First-principles data

r²SCAN gives H in an interstitial position complexed with a missing O atom in tetragonal GeO₂ (+1 charge state, C_2v configuration) (remark: the H fills the vacancy) an average H–Ge bond length over 2 bonds to the defect H of 1.846 angstrom and a net spin magnetic moment of 0 Bohr magnetons.
r2SCAN+rVV10 gives monoclinic (P21/c) Hf0.5Zr0.5O2 with Y on 6.25% of the cation sites and H on 3.12% of the anion sites (stress-free, one quasi-random Hf15Zr15Y2O62H2 cell) a mean net Bader charge of Y of 2.22 e, a mean net Bader charge of Hf of 2.72 e, a mean net Bader charge of Zr of 2.68 e, a mean net Bader charge of O of -1.35 e and a mean net Bader charge of H of -0.64 e.
one-shot HSE06 on r2SCAN+rVV10 orbitals and geometries gives the 6-cation-layer unsupported (101) slab of polar Pmn2_1 HfO₂ (indexed on a 3.4 × 5.1 × 3.8 Å cell, 1 H₂O adsorbed on each face per 26 Å² cell, faces labelled by the as-cut polarization) (remark: not checked against measurements; the film left that phase as it relaxed, and what it became depends on the search; sensitive to the arrangement of H; the k-mesh can miss a band edge) an ionisation energy of the positively polarised face of 7.48 eV, an ionization energy of the negative polar surface of 7.81 eV, an electron affinity of the positive polar surface of 1.44 eV, an E_ea (negatively polarised face) of 1.77 eV and a computed energy gap (counting any surface states) of 6.04 eV.
r²SCAN predicts that an O atom (bonded to 1 In and 2 Ga; 3.16 Å from the defect) at an O vacancy with one H 2.6 Å away (charge -1; as H on metal; the missing O was bonded to 3 In; the metals nearest to the vacant site are In at 1.6 Å, In at 2.2 Å, In at 2.5 Å, In at 2.8 Å and Ga at 3.0 Å) in a-InGaO (In:Ga = 3:1) (remark: such values missed their lab check; a learned potential made the glass; it may ionize in a larger cell; metals trap two of the electrons, and in HSE06 such forms are almost never as stable as charge +1) has a C_Q(¹⁷O) of 6.03 MHz and a quadrupole asymmetry parameter η of 0.53.
CCSD(T) with measured sublimation enthalpies gives the reaction Ru(tmm)(CO)3(g) + 13/3 O2(g) → Ru(s) + 4 CO2(g) + 3 CO(g) + 7/3 H2(g) + 2/3 H2O(g) (tmm: trimethylenemethane) a 298 K reaction enthalpy of -17.23 eV.
r²SCAN predicts that an O atom (of a hydroxyl; neighbours Zn at 2.01 Å (which has 4 O), Zn at 2.13 Å (4 O), In at 2.28 Å (5 O); H at 1.031 Å; 1.03 Å from the defect) at interstitial H (charge -1; as a hydroxyl; nearest metals Zn at 2.3 Å, In at 2.5 Å, Zn at 2.5 Å, In at 2.7 Å and In at 3.0 Å) in amorphous mixed oxide of indium, gallium and zinc in the atomic proportions 3:1:1 (remark: such values missed their lab check; a learned potential made the glass; metals trap two of the electrons, and in HSE06 such forms are almost never as stable as charge +1) has a C_Q(¹⁷O) of -2.80 MHz and a quadrupole asymmetry parameter η of 0.72.
r²SCAN predicts that W_C at a Lomer edge dislocation in C (Fd3̄m, cubic) (Burgers vector 1/2⟨110⟩, line along ⟨110⟩, glide plane (001), core structure: 5/7 ring, one defect per 10.1 Å of line) (remark: the crystal between the cell's cores is strongly sheared) has a d_NN(W), bulk, q = 0 of 1.86 angstrom, a q_Löwdin(W), bulk, defect charge 0 of 0.85 e, a Hirshfeld-projected atomic moment of tungsten in the bulk for defect charge 0 of 1.30 Bohr magnetons and a relaxation volume in the bulk, charge state 0 of 15.5 Å3.
GGA-PBEsol gives wurtzite GaN with Mg on 8.33% of the cation sites and Ti on 8.33% of the cation sites ((0001) film at +2% biaxial strain, one quasi-random Ga40Mg4Ti4N48 cell, lowest unconstrained path found for polarization reversal in 48 formula units) (remark: not checked against measurements) an energy barrier for polarization reversal of 86.7 meV per formula unit.
r2SCAN molecular dynamics predicts that the recoil ejection of S from the surface of bare zinc-blende ZnS(110) (S sitting 2.05 Å below the top atom, 4-fold coordinated to substrate Zn, one run after a 10.14 eV kick straight out along the normal, lateral cell area 1.22 nm², 0 K) has an attractive force drawing S back to the surface after 7.01 fs of 3.67 eV/Å, an attractive force drawing S back to the surface after 14.68 fs of 3.90 eV/Å, an attractive force drawing S back to the surface after 23.01 fs of 2.79 eV/Å, an attractive force drawing S back to the surface after 32.09 fs of 3.13 eV/Å, an attractive force drawing S back to the surface after 43.26 fs of 0.97 eV/Å and an attractive force drawing S back to the surface after 56.77 fs of 0.76 eV/Å.
rev-vdW-DF2 gives adsorbed SiCl₄ on Ni(111) (remark: this method missed its lab check) an adsorption energy, with more negative values meaning stronger binding of -0.44 eV and a formation energy relative to HCl(g), SiH₄(g) and H₂(g) of -3.60 eV.
r2SCAN + Landauer transport predicts that carbon at the symmetric [001] tilt boundary Σ13 (510) of bcc tungsten (interstitial site, solute coverage 1.3 atoms/nm²) (remark: this method missed its lab check on pure metals' clean boundaries; may not be converged) has a solute-induced increase in specific grain boundary resistance of 0.027 fΩ m², an area-specific resistance of 0.816 fΩ m², a R̄ of 41.8 % and an areal Landauer conductance of 0.5120 ×10¹⁵ S/m².
LDA on r2SCAN+rVV10 geometries predicts that the Cu(111)/wz-Zn₀.₆₇Mg₀.₃₃O(0001)/Cu(111) heterostructure under short-circuit conditions (single-domain ordered-alloy slab with 8 cation planes, minority cations forming zigzag chains, fcc copper strained to fit the slab, atomically abrupt interfaces) (remark: the same calculation in r2SCAN+rVV10 missed its lab check; a band edge is near the Fermi level in r2SCAN+rVV10, so carriers may spill into the film; includes any change in the interface's bonding) has a change in electron barrier height on polarisation reversal (pointing away from the electrode minus towards it) of -0.26 eV.
harmonic transition-state theory on RPBE//rev-vdW-DF2 gives the reaction Ir(CH2CHCH2)3* → Ir(CH2CHCH2)2(CH2CHCH)* + H* on Ir(111) precovered with 5.6 CO per nm² (1.61 nm² cell) (remark: the barrier may be too high, as the path starts above the reactants' lowest state; any barrier to entering the layer is left out; may be too fast, as any rise to the separated fragments isn't counted) a log₁₀ of the reaction probability per gas-surface collision at 300 °C, without blocking by the layer of -19.0.
DD-PBE0 on HSE06 geometries gives Sc incorporated on the Mg sublattice complexed with Sc incorporated on the Mg sublattice in MgO (charge +1, spin 1/2, about D2h symmetry, nucleus: O with 5 Mg at 2.09 to 2.13 Å and 1 Sc at 2.17 Å, 2.17 Å from the atom with the most spin, mean of 4 alike) an isotropic part of the ¹⁷O hyperfine tensor of 0.36 MHz, an electron–nuclear dipolar coupling constant T for ¹⁷O (A∥ = A_iso + 2T) of -1.84 MHz, a nuclear quadrupole coupling constant of ¹⁷O of -0.35 MHz and a spin density integrated over the atom's Voronoi cell of 0.016 electrons.
r²SCAN gives Hf incorporated on the Al sublattice complexed with C incorporated on the O sublattice in α-Al₂O₃ (R3̄c, rhombohedral) (in the q = +1 charge state) a Bader charge of one O atom 2.5 Å from the defect center of -1.39 e, a Bader charge of one Al atom 2.7 Å from the defect center of 2.47 e, a Bader charge of one O atom 2.9 Å from the defect center of -1.67 e, a Bader charge of one Al atom 3.0 Å from the defect center of 2.51 e, a Bader charge of one O atom 3.1 Å from the defect center of -1.56 e and a Bader charge of one O atom 3.2 Å from the defect center of -1.67 e.
RPBE on r2SCAN geometries predicts that Ge incorporated on the Zr sublattice in ZrB₂ (P6/mmm, hexagonal) (chemical-potential range limited by precipitation of the pure elements or by vacancies forming spontaneously, without other compounds as competing phases) (remark: not checked against measurements; may not be converged with the cell's size) has a dissolution energy of Ge from bulk Ge (Zr-rich) of 5.99 eV and a dissolution energy of Ge from bulk Ge (B-rich) of 3.01 eV.
LAK on r2SCAN geometries predicts that a Ga atom (bonded to 5 O; to 4 O without the defect; 2.53 Å from the defect) at interstitial H (charge -1; as a hydroxyl; nearest metals Ga at 2.5 Å, Zn at 2.6 Å, Ga at 2.7 Å, Zn at 2.8 Å and Ga at 3.0 Å) in a-GaZnO (Ga:Zn = 5:1) (remark: such values missed their lab check; a learned potential made the glass; metals trap two of the electrons) has a gallium-71 quadrupolar coupling C_Q of 11.7 MHz.
HSE predicts that an Al vacancy near the interface of SiO2 on the polar faces of Al0.25Ga0.75N (0.6 Å into the Al0.25Ga0.75N from interface 1, the metal face, (0001), of Al0.25Ga0.75N against SiO2, at a site bonded to 3 N + 1 O) (remark: one site in one model; shallow levels aren't counted; the defect moves or rebonds away from this site; includes a wider rearrangement of the stack) has a thermodynamically stable charge state for E_F at the Al₀.₂₅Ga₀.₇₅N valence band maximum of 3 e and a favored charge state under n-type-limit conditions, E_F = E_C of Al₀.₂₅Ga₀.₇₅N of -3 e.
r2SCAN with HSE06 band edges + a hydrogenic model with r2SCAN's band mass gives Pb incorporated on the In sublattice in InN (for atomic reservoirs at Δμ(Pb) = 0 eV and Δμ(In) = 0 eV, zero being the pure element) (remark: an unsure finite-size correction; not checked against measurements) an E_form at the VBM (q = 0) of 1.03 eV.
LC-ωPBE-D3(BJ)/SMD//B3LYP-D4 gives the oxidation by aqueous H₂O₂ of the Si–Si bond in silicon modeled as a SiH₂(SiH₃)–SiH₃ cluster (microsolvated with 1 extra H2O, 1 mol·L⁻¹ etchant, oxidation in several steps) (remark: this method missed its lab check) a G(reactant complex) − G(separated reactants) at 25 °C of 27.4 kJ/mol, a Gibbs free energy of the first transition state (Si-O bond formation) relative to the separated reactants at 25 °C of 144.4 kJ/mol, a free energy of the intermediate before bond cleavage with respect to the isolated reactants at 25 °C of 139.6 kJ/mol, a G(TS2) − G(separated reactants) at 25 °C (TS2: Si–O formation, Si–Si and O–O cleavage) of 150.7 kJ/mol and a ΔG of the product complex vs. separated reactants (25 °C) of -454.3 kJ/mol.
binary-encounter-Bethe (BEB) theory on G0W0 levels//ωB97X-D3(BJ) gives gaseous Al(SH) (name: (sulfanyl)aluminium) (remark: not checked against measurements) a Maxwellian electron-impact ionization rate coefficient at T_e = 2 eV of 6.7e-16 m³/s, a Maxwellian electron-impact ionization rate coefficient at T_e = 3 eV of 4.1e-15 m³/s, a Maxwellian electron-impact ionization rate coefficient at T_e = 5 eV of 2e-14 m³/s and a Maxwellian electron-impact ionization rate coefficient at T_e = 10 eV of 8.2e-14 m³/s.
r2SCAN ΔSCF gives an O atom (neighbours Ga at 1.86 Å (which has 5 O), Zn at 2.08 Å (5 O), In at 2.25 Å (5 O); 3.36 Å from the defect) at an O vacancy with one H 3.2 Å away (charge -1; as H on metal; the missing O was bonded to 3 In and 1 Ga; the metals nearest to the vacant site are Zn at 1.4 Å, In at 1.8 Å, In at 2.3 Å, Ga at 3.0 Å and Ga at 3.5 Å) in a-InGaZnO₄ (low density, 5.53 g/cc) (remark: not checked against measurements; a learned potential made the glass; metals trap two of the electrons, and in HSE06 such forms are almost never as stable as charge +1; includes a lasting rearrangement of the glass; without the cell's charged background, about 0.2 eV higher per unit of positive charge) an O 1s binding energy relative to the average for oxygen in the defect-free film of -1.27 eV.
PW6B95-D3(BJ)//ωB97X-D3(BJ) predicts that the gas-phase abstraction MoOCl3 + SiCl3 → MoOCl2 + SiCl4 (remark: the same calculation in ωB97M-V missed its lab check on activation energies) has an enthalpy of activation at 298 K (triplet pathway, from separated reactants) of -51.4 kJ/mol.
HSE predicts that an O vacancy with 2 N in place of 2 O beside it near the interface of Al2O3 on cation-terminated In0.5Ga0.5As(001) (d = 0.1 Å into In₀.₅Ga₀.₅As, measured from interface 1 (Al₂O₃ on the upper, cation-terminated (001) face of In₀.₅Ga₀.₅As)) (remark: one site in one model; this method missed its lab check) has an isotropic HFCC (14N) of the atom with the largest spin population, charge state -1 of 32.8 MHz.
GGA-PBEsol predicts that copper atoms randomly occupying nickel lattice sites in NiSi (Pnma, orthorhombic) (12% of Ni sites, equivalent to 6.2 per 100 total lattice sites) has a shortest Cu–Cu distance of 2.59 angstrom, a closest Cu···Ni contact of 2.59 angstrom, a closest Cu···Si contact of 2.29 angstrom, a shortest Ni–Ni distance of 2.61 angstrom, a closest Ni···Si contact of 2.23 angstrom and a shortest Si–Si distance of 2.57 angstrom.
harmonic transition-state theory on r2SCAN+rVV10//rev-vdW-DF2 gives the CH₃O* → HCHO* + H* step on a η2-CuAl(001) slab with Al/Cu termination, Miller indices referred to axes b < c < a (remark: the same calculation in rev-vdW-DF2 missed its lab check on barriers) a log10 of the rate constant of the forward reaction in s⁻¹ at 200 °C of -1.0, a log10 of the rate constant of the forward reaction in s⁻¹ at 300 °C of 1.4, a log10 of the rate constant of the forward reaction in s⁻¹ at 400 °C of 3.0 and a log10 of the reverse rate coefficient in s⁻¹ per surface site at 300 °C, for unit coverages of the reacting species of 4.6.
rev-vdW-DF2 gives the reaction Hf(MeCp)(CH3)* → Hf(CH3)* + (MeCp)* on Si-terminated HfSi(210) (axes b < c < a) (remark: this method missed its lab check) an activation energy (E_a) relative to the adsorbed reactant state of 2.22 eV.
r²SCAN predicts that Ru-for-Co substitution at the B20 CoSi(001)//O-terminated α-quartz SiO₂(0001) coincidence interface (substitutional solute on the Co sublattice at 3.1 Å from the interfacial plane, 1.54 nm² per solute, 8:7 supercell matching, rotation 0°, in-plane strain in SiO₂ of 2.9% and 1.8%) (remark: not checked against measurements; an idealized interface, with no sites tried inside the SiO2; the partner has distorted; r2SCAN probably overstates its magnetism; the host has moments that may be an artifact; the interface was relaxed in a higher electronic state) has a solute binding energy relative to a substitutional site in bulk CoSi, negative if bound of -0.26 eV.
LAK on r2SCAN geometries gives BP (F-43m) with Te on 3.12% of the P sites (1.3×10²¹ cm⁻³) (periodic array of neutral dopants, at the undoped r2SCAN lattice, no spin-orbit coupling) (remark: not checked against measurements) a band velocity at E_F normalised to the undoped value after correction for band folding by the dopant array of 0.99, an unfolded spectral weight at the Fermi level of 97 %, a tellurium admixture in the band at the Fermi energy of 5.8 % and a percentage contribution of the replaced atom to the undoped band at the Fermi level of 2.0 %.
harmonic transition-state theory on RPBE//rev-vdW-DF2 predicts that MoI₄(ads) → MoI₃(ads) + I(ads) on Si-terminated Mo₃Si(110), N(CH₃)₂-precovered at 3.7 nm⁻² (A = 1.35 nm²) (remark: the barrier may be too high, as the path starts above the reactants' lowest state; the layer rearranges into a higher form than its reference, and a lower one may exist; the search may have missed a lower arrangement of the layer; any barrier to entering the layer is left out; may be too fast, as any rise to the separated fragments isn't counted) has a log₁₀ of the reaction probability per gas-surface collision at 300 °C, without blocking by the layer of -33.1.
r²SCAN gives Ru₂Al₃ (I4/mmm, tetragonal) (Os₂Al₃-type phase, under pure shear stress on (001) along [010]) a length of the most stretched Ru–Al bond at 0% shear strain of 2.648 angstrom, a length of the most stretched Ru–Al bond at 1.4% shear strain of 2.666 angstrom, a length of the most stretched Ru–Al bond at 3.5% shear strain of 2.694 angstrom, a length of the most stretched Ru–Al bond at 7% shear strain of 2.745 angstrom, a length of the most stretched Ru–Al bond at 10.5% shear strain of 2.802 angstrom and a length of the most stretched Ru–Al bond at 14% shear strain of 2.866 angstrom.
r2SCAN+rVV10 with HSE06 band edges predicts that La incorporated on the Cd sublattice in CdTe (remark: this method missed its lab check) has a most positive stable charge of 1 e and a lowest thermodynamically stable charge state of 0.00 e.